We ran r2SCAN+U on Fe1 Li4 O6 Zn1 (C2) and found that its effective mass of electrons is 5.90 m_e.
We ran r2SCAN+rVV10 on C<sub>14</sub>H<sub>14</sub>O<sub>5</sub> (P-1) and found that its effective mass of electrons is 4.30 m_e.
When rhabdophane-type SmPO<sub>4</sub> (P6<sub>4</sub>22) is calculated with r2SCAN, the effective mass of electrons is 0.79 m_e.
We ran r2SCAN on F6 Ga1 Y1 (Fm-3m) and found that its effective mass of electrons is 0.62 m_e.
We ran r2SCAN on diopside (CaMgSi2O6) (C2/c) and found that its effective mass of electrons is 0.46 m_e.
We ran r2SCAN+rVV10 on Am1 Fr2 I6 Li1 (Fm-3m) and found that its effective mass of electrons is 2.50 m_e.
When O9 Ra3 Ta2 Ti1 (P-1) is calculated with r2SCAN+U, the effective mass of electrons is 0.71 m_e.
When Nb1 O4 Y1 (I4<sub>1</sub>/amd) is calculated with r2SCAN, the effective mass of electrons is 1.10 m_e.
We ran r2SCAN on B2 K3 O12 Ta3 (P-62m) and found that its effective mass of electrons is 0.63 m_e.
We ran r2SCAN+U on F6 Mo1 Rb1 Tl2 (P2<sub>1</sub>/c) and found that its effective mass of electrons is 0.57 m_e.
We ran r2SCAN+rVV10 on Ba1 Cu1 Er1 Se1 Te2 (Cmcm) and found that its effective mass of electrons is 0.45 m_e.
We ran r2SCAN+U+rVV10 on Br8 Mn7 O18 Sb10 (P-1) and found that its effective mass of electrons is 2.00 m_e.